DFT results

At the HSE06 ΔSCF on r2SCAN geometries level, an O atom (of a hydroxyl; neighbours In at 2.15 Å (which has 6 O), In at 2.16 Å (5 O); H at 1.005 Å; 1.01 Å from the defect) at interstitial H (charge +1; as a hydroxyl; nearest metals Zn at 2.2 Å, In at 2.5 Å, In at 2.7 Å, Zn at 2.8 Å and Zn at 2.9 Å) in amorphous In-Zn mixed oxide with a molar In-to-Zn ratio of 1:2 (remark: a learned potential made the glass; without the cell's charged background, about 0.2 eV higher per unit of positive charge) shows an O 1s core-level shift (CLS) from the mean O binding energy in the pristine film of 0.76 eV.